Calculated properties

bare monoclinic WO3(001), ordered monolayer of the carboxylic acid C13H10O2 (R-COOH → RCOO* + H*, R = biphenyl-4-yl, H* on a surface anion), 1.84 molecules per nm², 1 per cell; rev-vdW-DF2 (remark: this kind of calculation missed its lab check; such changes were mostly too negative; protons moved, so the layer isn't quite the equation's product); WF shift vs. uncoated substrate (flat-band vacuum-level step): -1.56 eV